Calculated properties

Calculations on intermetallic Fe$_5$Ir$_6$Ga (C2/m, monoclinic) with HSE06 (remark: not the ground state; doubtful: it includes the strain energy of another functional's geometry) yield a ΔH$_f$ of -0.18 eV per atom. Calculations on a (001)-oriented surface of SeTe (P2$_1$2$_1$2$_1$, orthorhombic) (16.8 Å thick film) with r2SCAN yield an IP of 4.79 eV. With r2SCAN, we obtain for a (11-20)-oriented surface of YLuO$_3$ (yttrium lutetium oxide) (R3c, rhombohedral) (8.5 Å thick film) a calculated VBM–CBM gap of 3.72 eV. With PBEsol, we obtain for a (110)-oriented surface of intermetallic NbAu (P4/mmm, tetragonal) (8.0 Å thick film) a density of states N(E) averaged over approximately E$_F$ ± 0.2 eV of 1.095 states/eV per atom. Calculations on La2InGe (Amm2) with r2SCAN yield a lattice constant a of 4.321 angstrom, a lattice constant b of 4.722 angstrom and a lattice parameter c of 11.77 angstrom. Calculations on the point defect Sn$_\text{Al}$ in intermetallic La$_2$PtAl (R3m, rhombohedral) (1/8 substitution) with PBEsol yield a density of states N(E) averaged over approximately E$_F$ ± 0.4 eV of 0.689 states/eV per atom. Calculations on the (001) surface of Ta6RhPt5 (Immm) (5.9 Å film) with PET-OMat-S (machine-learned potential) yield a surface energy σ of 2.42 J/m². With PBEsol, we obtain for intermetallic MgLa$_4$Co (F-43m, cubic) a density of states N(E) averaged over approximately E$_F$ ± 0.4 eV of 1.139 states/eV per atom. With WC, we obtain for Ta4V2C3 (P3m1) a density of states N(E) averaged over approximately E$_F$ ± 0.4 eV of 0.425 states/eV per atom. With r²SCAN+D3(BJ), we obtain for K$_3$NaH$_4$ (potassium sodium hydride) (Pm-3m, cubic) a calculated VBM–CBM gap of 2.66 eV. With r2SCAN, we obtain for a (010)-oriented surface of intermetallic Co$_4$Pt$_3$Ni (Immm, orthorhombic) (9.3 Å thick film) a work function φ of 4.90 eV. With HSE06, we obtain for a (010)-oriented surface of intermetallic Ti$_6$WIr$_5$ (Cmmm, orthorhombic) (6.4 Å thick film) a work function φ of 4.57 eV. Calculations on a (11-20)-oriented surface of AlGa$_3$PSb$_3$ (P3m1, trigonal) (4.2 Å thick film) with HISS+SOC yield a calculated VBM–CBM gap of 2.18 eV. With PBEsol, we obtain for the (110) surface of half-Heusler ScNiBi (F-43m) (6.5 Å film) (remark: doubtful) a work function φ of 3.92 eV. With rev-vdW-DF2, we obtain for Ti substituting for Nb in HfNbCS (P-6m2) (1 in 8) a density of states N(E) averaged over approximately E$_F$ ± 0.4 eV of 0.344 states/eV per atom. With r2SCAN, we obtain for the point defect V$_\text{Se}^{×}$ in Rb$_2$Mn$_3$Se$_4$ (rubidium manganese selenide) (Ibam, orthorhombic) (36-atom host supercell, chemical potentials taken from the elemental phases) (remark: not the ground state) an energy of formation of 3.74 eV. Calculations on the point defect As$_\text{P}$ (5-fold site) in La$_2$Ir$_2$Pt$_2$P$_3$ (lanthanum iridium platinum phosphide) (I-4m2, tetragonal) (1/12 substitution) with r2SCAN yield an energy of substitution of 0.61 eV. Calculations on the point defect Bi$_\text{Mn}$ in L21 AlCo$_2$Mn (1/8 substitution) with PBEsol yield an energy of substitution of 2.47 eV. With r2SCAN, we obtain for As$_4$SSc$_5$ (I4/m, tetragonal) a ΔH$_f$ of -1.75 eV per atom. Calculations on the point defect V$_\text{S}^{×}$ (next to 3 Hg and 1 Zn) in CdHg$_6$ZnS$_8$ (cadmium mercury zinc sulfide) (P-42m, tetragonal) (32 atoms per supercell) with LDA yield a calculated maximum gap around the Fermi energy of 0.582 eV and a calculated occupied-unoccupied gap of 0.582 eV. Calculations on FeCoPd6 (P4/mmm) with r2SCAN yield a density of states N(E) averaged over approximately E$_F$ ± 0.4 eV of 0.819 states/eV per atom, a spin polarisation in the vicinity of the Fermi level of -46.86 % and a maximum site-projected spin moment of 3.508 μ_B. With SCAN+rVV10, we obtain for the point defect As$_\text{Se}$ in Mg$_6$S$_5$Se (C2/m, monoclinic) (1/6 substitution) a total magnetic moment per cell of 1.001 μ_B and a maximum site-projected spin moment of 0.307 μ_B. Calculations on FeTa2S6 (Cm) with HSE06+D3 yield a lattice constant a of 5.546 angstrom, a lattice constant b of 9.604 angstrom, a lattice parameter c of 6.487 angstrom, a ρ of 6.114 g/cm^3, a mean nearest-neighbour distance of 2.333 angstrom and a ∠(a, c) of the conventional cell of 106.5 degrees. With r²SCAN+SOC, we obtain for intermetallic Mg$_4$RhCu$_3$ (P4/mmm, tetragonal) a density of states N(E) averaged over approximately E$_F$ ± 0.4 eV of 0.382 states/eV per atom.